DFT results

We ran DFT (PBEsol) on a neutral vacant Zr site (Va_Zr) in Zr3PdAu2Zn3 (space group #189) (27-atom cell) and found that its density of states within about 0.4 eV of the Fermi energy is 0.740 states/eV per atom.

When the (100) surface of NbAu4 (space group I4/m) (9.6 Å film) is calculated with DFT (PBEsol), the γ_surf is 1.79 J/m².

When an Y atom occupying a Ba lattice site (Y_Ba) (next to 5 Ba and 4 Ga) in Ba4AuGa (space group #123) (1 in 16) is calculated with SOGGA11, the density of states within about 0.4 eV of the Fermi energy is 0.932 states/eV per atom.

We ran MS-PBEl on an In atom occupying a Ga lattice site (In_Ga) in GaAl5 (space group #164) (1 in 4) and found that its density of states within about 0.4 eV of the Fermi energy is 0.414 states/eV per atom.